Computed values

DFT-PBE run on Sc2In3GaN6 (P4mm), uniaxially strained by +2.4% along [001] finished: energy relative to the unstrained cell = 3.516 meV/atom, uniaxial stress, positive in tension = 3.687 GPa
MACE-MPA-0+D3(BJ) (machine-learned potential) run on BiTeCl (P63mc), uniaxially strained by +1.5% along [0001] finished: energy relative to the unstrained cell = 0.521 meV/atom, uniaxial stress, positive in tension = 0.340 GPa
rev-vdW-DF2 run on SnGe3Se2Te2 (Pm), biaxial ε∥ = -1.5%, (001) plane finished: energy relative to the unstrained cell = 3.424 meV/atom, mean in-plane stress, positive in tension = -1.344 GPa
MACE-MPA-0+D3(BJ) (machine-learned potential) run on O3-NaRhO2, biaxial ε∥ = -3%, (0001) plane finished: energy relative to the unstrained cell = 17.16 meV/atom, mean in-plane stress, positive in tension = -8.334 GPa